DFT results

[r2SCAN] RuCo2GeSi2 (P4mm, tetragonal): wavenumber of the lowest-lying optical phonon at the Brillouin zone centre (negative if imaginary) = 106.2 cm-1
[PET-OMAD-S (machine-learned potential)] ordered CuIn0.5Al0.5TeSe (P1, triclinic): volume per atom = 25 Å³/atom
[LDA] Ca4PAsI2 (P2/m, monoclinic): volume per atom = 28 Å³/atom
[HSE06] YNi4Sn (Cmmm, orthorhombic) (remark: without LO-TO splitting): ω_max(Γ) = 310 cm-1
[HSE06] silver aluminium sulfide (P3m1, trigonal), under biaxial strain of -2.4% in the (11-20) plane: calculated Eg = 2.7 eV; vs experimental value: unstrained AgAlS2 (chalcopyrite, I-42d): band gap = 3.13 eV
[PET-OMAD-S (machine-learned potential)] CdAlSbSe (R3m, rhombohedral) (remark: doubtful): direction-averaged lattice contribution to the thermal conductivity at 300 K = 7.054 W/(m K), lattice contribution to the thermal conductivity normal to the c axis at 300 K = 7.558 W/(m K), lattice thermal conductivity parallel to c (300 K) = 6.046 W/(m K), direction-averaged lattice contribution to the thermal conductivity at 300 K with every element isotopically pure = 7.172 W/(m K)
[rigid-ion Morse (force field)] Sc2ZnSnO6 (R3, rhombohedral), [0001] axis strained uniaxially by -2%: strain energy per atom = 3.063 meV per atom, uniaxial normal stress (compression negative) = -4.246 GPa
[GFN1-xTB (tight binding)] GaAl2P2As (I-4m2, tetragonal): compression modulus = 68 GPa